diffusion of the pair of substitutional As and a vacancy on Si sites along the Σ5 (310)[001] symmetric tilt grain boundary in fluorite CoSi2 / PBEsol (remark: not checked against measurements) / segregation energy from the same defect in bulk CoSi2 (negative if bound) -1.63 eV